Cu2InAlO4 (P2/m, No. 10) (+1% biaxial strain in the (100) plane) was studied in HSE06 hybrid DFT, where its calculated electronic band gap equals 2.09 eV.

Within r²SCAN+rVV10, HfRe2S3Se2Te (Cm, No. 8) is found to have a calculated electronic band gap of 0.35 eV.

Within HSE06 hybrid DFT, Mg2ZrNi4Ge (P4/mmm, No. 123) is found to have a calculated electronic band gap of 0.00 eV.

C12Cl8N4S2 (C2/m) was studied in rVV10 (remark: doubtful: the gap is so narrow that the bands may be crossed or inverted), where its calculated electronic band gap equals 0.04 eV.

Within MN12-SX, MgCdHgSe3 (C2221, No. 20) (on the lattice of MgCdHgS3) is found to have a calculated electronic band gap of 2.37 eV.

Within B1WC, NaLi2AcSb2 (P-3m1, No. 164) is found to have a calculated electronic band gap of 0.97 eV.

Within r²SCAN+SOC, Ca2Pt2In (C2/c) (+1% biaxial strain in the (100) plane) is found to have a calculated electronic band gap of 0.00 eV.

NaScBi2O6 (R3, No. 146) was studied in revPBE0, where its calculated electronic band gap equals 2.29 eV.

Within GGA-PBEsol, BaZrPd2Sb2 (P-3m1) (-1.5% biaxial strain in the (0001) plane) is found to have a calculated electronic band gap of 0.00 eV.

Within HSE06 hybrid DFT, calcium orthostannate (Pbam, No. 55) (-1.5% biaxial strain in the (001) plane) is found to have a calculated electronic band gap of 4.54 eV. Experiment gives unstrained Ca2SnO4 (Pbam) a band gap of 5.05 eV.

TiSiC2 (P63mc, No. 186) (+1.5% uniaxial strain along [11-20]) was studied in DFT-LDA, where its calculated electronic band gap equals 1.08 eV.

Within HSE06 hybrid DFT, Rh2NiCuAl4 (Amm2, No. 38) (at 20 GPa) is found to have a calculated electronic band gap of 0.00 eV.

C6H6N2O4S (Cc, No. 9) (+1.5% shear strain between [001] and [010]) was studied in r²SCAN+D3(BJ), where its calculated electronic band gap equals 2.92 eV.

Within GW (G0W0 from PBE), rock-salt RbF (Fm-3m) (-1% uniaxial strain along [001]) is found to have a calculated electronic band gap of 9.07 eV. As measured, unstrained RbF (NaCl structure, Fm-3m) has a band gap of 10.3 eV.

Within HSE06 hybrid DFT, Ag9Cu (P4/m, No. 83) (+3% biaxial strain in the (100) plane) is found to have a calculated electronic band gap of 0.00 eV.

Ag2ZnAlTe4 (C2, No. 5) was studied in GGA-PBEsol, where its calculated electronic band gap equals 0.00 eV.

C32H16O6 (P21/c, No. 14) (at 2 GPa) was studied in HSE06+D3(BJ), where its calculated electronic band gap equals 1.53 eV.

Within r²SCAN+rVV10, V4WC4P (R-3m, No. 166) is found to have a calculated electronic band gap of 0.00 eV.

Within HSE06@PBE, CaPbSn2O6 (Pmm2, No. 25) (at 6 GPa) is found to have a calculated electronic band gap of 3.59 eV.

Within GW (G0W0 from PBEsol), Y6ScInN8 (P2/m, No. 10) is found to have a calculated electronic band gap of 1.13 eV.

Within LDA+SOC, krypton (Im-3m, No. 229) is found to have a calculated electronic band gap of 6.58 eV. Experiment gives Kr (solid) a band gap of 11.6 eV (direct).

Within HSE12s, indium antimonide (P63/mmc, No. 194) (on the lattice of InAs) is found to have a calculated electronic band gap of 0.00 eV. As measured, unstrained InSb (ZnS type, F-43m) has a band gap of 0.17 eV (298 K).

Ta3ZnN (Cmcm) (at 2 GPa) was studied in HSE06 hybrid DFT, where its calculated electronic band gap equals 0.00 eV.

Within r²SCAN+rVV10, Si3Ge5 (R3m, No. 160) is found to have a calculated electronic band gap of 0.58 eV.